| crystal | case | functional | VBM depth below vacuum [eV] |
|---|---|---|---|
| Na2Te | film with its surfaces parallel to the (110) planes, around 8 angstroms thick, outermost sodium swapped out for silver | PBE+D3(BJ) | 5.26 |